crystal & system & theory & remark & isotropic hyperfine coupling constant A$_{iso}$ of the 91Zr nucleus with the most spin density, charge state +2 [MHz] \\
\hline
an O vacancy with added H near the interface of orthorhombic Hf0.5Zr0.5O2(100) on amorphous SiO2 & 1.8 Å into the orthorhombic Hf0.5Zr0.5O2 from interface 1 & HSE06 & one site in one model; the passivant doesn't stay bonded at the defect; its depth differs with its charge; this method missed its lab check & 130.6 \\